Computed values

With DFT-PBE, we obtain for B6Sb5N [P31m, trigonal] a volume of 15.8 Å³/atom. With DFT-PBEsol, we obtain for Si5GeN8 [Pm, monoclinic] (uniaxially strained by +1.2% along [010]) a volume of 10.9 Å³/atom. Calculations on AlFeLa2O6 [R-3, rhombohedral] with PET-OMat-S (machine-learned potential) yield a volume of 11.5 Å³/atom. With DFT (LDA), we obtain for ZnCdTe2 [P3m1, trigonal] a volume of 30.5 Å³/atom.